r2SCAN+rVV10 gives C11H12ClN3O [P-1] an average QTAIM charge of C of 0.29 e, an average QTAIM charge of H of 0.23 e, an average QTAIM charge of O of -1.23 e, an average QTAIM charge of N of -1.31 e and an average QTAIM charge of Cl of -0.76 e.
r2SCAN+rVV10 predicts that Ba2Pd4InBi3 [P-4m2, no. 115] has an average QTAIM charge of Ba of 1.28 e, an average QTAIM charge of Pd of -0.67 e, an average QTAIM charge of In of 0.29 e and an average QTAIM charge of Bi of -0.06 e.
r2SCAN meta-GGA gives Sc4CoPd [C2/c, no. 15] an average QTAIM charge of Sc of 1.27 e, an average QTAIM charge of Co of -2.41 e and an average QTAIM charge of Pd of -2.69 e.
r2SCAN meta-GGA gives Ac3Ga6O14 [P321, no. 150] an average QTAIM charge of Ga of 1.93 e, an average QTAIM charge of Ac of 2.36 e and an average QTAIM charge of O of -1.33 e.
r2SCAN meta-GGA predicts that Y3Ag2In4 [C2/m, no. 12] has an average QTAIM charge of Y of 1.57 e, an average QTAIM charge of Ag of -0.93 e and an average QTAIM charge of In of -0.71 e.
r2SCAN+rVV10 gives Zn2P2Se6 [C2/m, no. 12] an average QTAIM charge of Zn of 0.88 e, an average QTAIM charge of P of 0.41 e and an average QTAIM charge of Se of -0.43 e.
r2SCAN meta-GGA predicts that Sc2Rh5B2Sb [P4/mbm, no. 127] has an average QTAIM charge of Sc of 1.67 e, an average QTAIM charge of Rh of -0.65 e, an average QTAIM charge of B of -0.18 e and an average QTAIM charge of Sb of 0.29 e.
r2SCAN meta-GGA gives SrIrZn2 [R3m] an average QTAIM charge of Sr of 1.37 e, an average QTAIM charge of Ir of -1.50 e and an average QTAIM charge of Zn of 0.06 e.
r2SCAN meta-GGA gives La5Pt6In11 [Cmmm, no. 65] an average QTAIM charge of La of 1.52 e, an average QTAIM charge of Pt of -1.36 e and an average QTAIM charge of In of 0.05 e.
r2SCAN+rVV10 predicts that CuInP2Se6 [P-31c, no. 163] has an average QTAIM charge of Cu of 0.48 e, an average QTAIM charge of In of 1.20 e, an average QTAIM charge of P of 0.40 e and an average QTAIM charge of Se of -0.41 e.
r2SCAN meta-GGA gives β-SrGe(PO4)2 an average QTAIM charge of Sr of 1.73 e, an average QTAIM charge of Ge of 2.70 e, an average QTAIM charge of P of 3.89 e and an average QTAIM charge of O of -1.53 e.
r2SCAN meta-GGA predicts that ZnTi5N6 [C2/m, no. 12] has an average QTAIM charge of Zn of 1.22 e, an average QTAIM charge of Ti of 1.89 e and an average QTAIM charge of N of -1.78 e.
r2SCAN+rVV10 gives C12H8AgN2O4 [P21/c, no. 14] an average QTAIM charge of Ag of 0.98 e, an average QTAIM charge of C of 0.46 e, an average QTAIM charge of O of -1.21 e, an average QTAIM charge of N of -1.30 e and an average QTAIM charge of H of 0.12 e.
r2SCAN meta-GGA gives SrCa2S3 [Immm, no. 71] an average QTAIM charge of Sr of 1.51 e, an average QTAIM charge of Ca of 1.53 e and an average QTAIM charge of S of -1.52 e.
r2SCAN meta-GGA predicts that Ba7Sc(BO3)6 [R-3] has an average QTAIM charge of Ba of 1.63 e, an average QTAIM charge of Sc of 2.15 e, an average QTAIM charge of B of 2.39 e and an average QTAIM charge of O of -1.55 e.
r2SCAN+U gives PbCo2(HPO3)3 [Cm, no. 8] an average QTAIM charge of Pb of 1.56 e, an average QTAIM charge of Co of 1.48 e, an average QTAIM charge of H of -0.59 e, an average QTAIM charge of P of 3.66 e and an average QTAIM charge of O of -1.53 e.
r2SCAN meta-GGA gives LaPd8Bi2 [Immm] an average QTAIM charge of La of 1.62 e, an average QTAIM charge of Pd of -0.33 e and an average QTAIM charge of Bi of 0.52 e.
r2SCAN meta-GGA predicts that BaYF5 [P-1, no. 2] has an average QTAIM charge of Ba of 1.73 e, an average QTAIM charge of Y of 2.41 e and an average QTAIM charge of F of -0.83 e.
r2SCAN meta-GGA predicts that pyrochlore Cu2Hg2SF6 has an average QTAIM charge of Cu of 1.41 e, an average QTAIM charge of Hg of 0.97 e, an average QTAIM charge of S of -0.34 e and an average QTAIM charge of F of -0.74 e.
r2SCAN meta-GGA predicts that Sr2Pd15Au2 [R-3m, no. 166] has an average QTAIM charge of Sr of 1.45 e, an average QTAIM charge of Pd of -0.17 e and an average QTAIM charge of Au of -0.17 e.
r2SCAN meta-GGA gives MgTiZn4 [Pmmm, no. 47] an average QTAIM charge of Mg of 1.57 e, an average QTAIM charge of Ti of 1.17 e and an average QTAIM charge of Zn of -0.68 e.
r2SCAN meta-GGA predicts that Hf2VRu5B2 [P4/mbm, no. 127] has an average QTAIM charge of Hf of 1.74 e, an average QTAIM charge of V of 1.13 e, an average QTAIM charge of Ru of -0.77 e and an average QTAIM charge of B of -0.37 e.
r2SCAN meta-GGA predicts that Tm5Re2O12 [C2/m, no. 12] has an average QTAIM charge of Tm of 2.22 e, an average QTAIM charge of Re of 2.29 e and an average QTAIM charge of O of -1.31 e.
r2SCAN meta-GGA gives BaNi3As2 [C2/m] an average QTAIM charge of Ba of 1.24 e, an average QTAIM charge of Ni of 0.03 e and an average QTAIM charge of As of -0.66 e.
r2SCAN+U gives TlNiP3O9 [R3, no. 146] an average QTAIM charge of Tl of 0.88 e, an average QTAIM charge of Ni of 1.47 e, an average QTAIM charge of P of 3.86 e and an average QTAIM charge of O of -1.55 e.
r2SCAN meta-GGA gives AcHfIrO6 [P312, no. 149] an average QTAIM charge of Ac of 2.41 e, an average QTAIM charge of Hf of 2.69 e, an average QTAIM charge of Ir of 2.05 e and an average QTAIM charge of O of -1.19 e.
r2SCAN meta-GGA predicts that ThCoSi3 [I4mm, no. 107] has an average QTAIM charge of Th of 1.77 e, an average QTAIM charge of Co of -0.93 e and an average QTAIM charge of Si of -0.28 e.
r2SCAN+rVV10 predicts that EuOBr [P4/nmm, no. 129] has an average QTAIM charge of Eu of 2.02 e, an average QTAIM charge of O of -1.28 e and an average QTAIM charge of Br of -0.74 e.
r2SCAN meta-GGA gives Gd6IrO12 [R-3, no. 148] an average QTAIM charge of Gd of 2.15 e, an average QTAIM charge of Ir of 2.29 e and an average QTAIM charge of O of -1.27 e.
r2SCAN meta-GGA predicts that Ba4Ga(CN2)N3 [P21/c] has an average QTAIM charge of Ba of 1.41 e, an average QTAIM charge of Ga of 1.19 e, an average QTAIM charge of C of 1.60 e and an average QTAIM charge of N of -1.69 e.
r2SCAN+U predicts that Li4MnAlO6 [C2, no. 5] has an average QTAIM charge of Li of 0.90 e, an average QTAIM charge of Mn of 2.00 e, an average QTAIM charge of Al of 2.58 e and an average QTAIM charge of O of -1.36 e.
r2SCAN meta-GGA gives LaFeCuSi2 [I-4m2, no. 119] an average QTAIM charge of La of 1.49 e, an average QTAIM charge of Fe of -0.02 e, an average QTAIM charge of Cu of -0.32 e and an average QTAIM charge of Si of -0.58 e.